- KTlBeBr<sub>4</sub> (P2<sub>1</sub>/m): r2SCAN shifted to the HSE06 gap with spin–orbit coupling refractive index at long wavelengths 1.90, electronic permittivity 3.62, refractive index at 589 nm 1.96, birefringence at long wavelengths 0.036, birefringence at 589 nm 0.042, Abbe number 24
- BaCaMgSe<sub>3</sub> (Cmcm): r2SCAN+rVV10 shifted to the HSE06 gap refractive index at long wavelengths 2.24, electronic permittivity 5.01, refractive index at 589 nm 2.35, birefringence at long wavelengths 0.012, birefringence at 589 nm 0.012, Abbe number 15
- Ba<sub>4</sub>SrMo<sub>3</sub>O<sub>12</sub> (Immm): r2SCAN+U shifted to the HSE06 gap refractive index at long wavelengths 2.41, electronic permittivity 5.82, refractive index at 589 nm 2.39, birefringence at long wavelengths 0.031, birefringence at 589 nm 0.534, onset of direct absorption at 1 per μm 1.58 eV
- Rb<sub>2</sub>KRuOF<sub>5</sub> (I4mm): r2SCAN shifted to the HSE06 gap refractive index at long wavelengths 1.56, electronic permittivity 2.44, refractive index at 589 nm 1.58, birefringence at long wavelengths 0.142, birefringence at 589 nm 0.160, Abbe number 44
- Pb<sub>2</sub>MnUO<sub>6</sub> (C2/m): r2SCAN+U shifted to the HSE06 gap refractive index at long wavelengths 2.35, electronic permittivity 5.54, refractive index at 589 nm 2.48, birefringence at long wavelengths 0.069, birefringence at 589 nm 0.057, onset of direct absorption at 1 per μm 2.89 eV
- C<sub>30</sub>H<sub>14</sub>F<sub>10</sub> (P-1): r2SCAN+rVV10 shifted to the HSE06 gap refractive index at long wavelengths 2.15, electronic permittivity 4.60, birefringence at long wavelengths 1.326, birefringence at 589 nm 4.570, onset of direct absorption at 1 per μm 2.03 eV, theoretical onset above band gap 0.17 eV
- C<sub>5</sub>H<sub>6</sub>N<sub>4</sub> (P-1): r2SCAN+rVV10 shifted to the HSE06 gap refractive index at long wavelengths 1.79, electronic permittivity 3.22, refractive index at 589 nm 1.84, birefringence at long wavelengths 0.414, birefringence at 589 nm 0.458, Abbe number 22
- Gd<sub>4</sub>ZrO<sub>4</sub>Se<sub>4</sub> (C2/m): r2SCAN shifted to the HSE06 gap refractive index at long wavelengths 2.52, electronic permittivity 6.37, refractive index at 589 nm 2.84, birefringence at long wavelengths 0.361, birefringence at 589 nm 0.716, onset of direct absorption at 1 per μm 1.90 eV
- FrGdZnTe<sub>3</sub> (Cmcm): r2SCAN+rVV10 shifted to the HSE06 gap refractive index at long wavelengths 2.55, electronic permittivity 6.48, refractive index at 589 nm 2.86, birefringence at long wavelengths 0.164, birefringence at 589 nm 0.303, onset of direct absorption at 1 per μm 2.29 eV
- Na4OsH6 (R-3c): r2SCAN shifted to the HSE06 gap refractive index at long wavelengths 1.88, electronic permittivity 3.52, refractive index at 589 nm 1.94, birefringence at long wavelengths 0.017, birefringence at 589 nm 0.021, Abbe number 18
- KNaCa2Br6 (R3): r2SCAN+rVV10 shifted to the HSE06 gap refractive index at long wavelengths 1.71, electronic permittivity 2.93, refractive index at 589 nm 1.74, birefringence at long wavelengths 0.005, birefringence at 589 nm 0.005, Abbe number 35
- Rb<sub>2</sub>Tl<sub>2</sub>PtO<sub>6</sub> (C2/m): r2SCAN shifted to the HSE06 gap refractive index at long wavelengths 2.20, electronic permittivity 4.86, refractive index at 589 nm 2.35, birefringence at long wavelengths 0.344, birefringence at 589 nm 0.454, onset of direct absorption at 1 per μm 2.95 eV
- half-Heusler CePtBi: r2SCAN+rVV10 shifted to the HSE06 gap refractive index at long wavelengths 5.92, electronic permittivity 35.0, refractive index at 589 nm 3.35, onset of direct absorption at 1 per μm 0.21 eV, theoretical onset above band gap 0.16 eV, onset of direct absorption at 10 per μm 0.79 eV
- BaSrCu<sub>4</sub>V<sub>4</sub>O<sub>16</sub> (I-42d): r2SCAN shifted to the HSE06 gap refractive index at long wavelengths 2.07, electronic permittivity 4.28, refractive index at 589 nm 2.13, birefringence at long wavelengths 0.004, birefringence at 589 nm 0.001, Abbe number 24
- IBrCl<sub>2</sub> (P-1): r2SCAN+rVV10 shifted to the HSE06 gap refractive index at long wavelengths 2.29, electronic permittivity 5.26, refractive index at 589 nm 2.48, birefringence at long wavelengths 0.923, birefringence at 589 nm 1.155, onset of direct absorption at 1 per μm 2.84 eV
- Rb3AcO3 (Imma): r2SCAN+rVV10 shifted to the HSE06 gap refractive index at long wavelengths 1.80, electronic permittivity 3.23, refractive index at 589 nm 1.86, birefringence at long wavelengths 0.069, birefringence at 589 nm 0.082, onset of direct absorption at 1 per μm 3.17 eV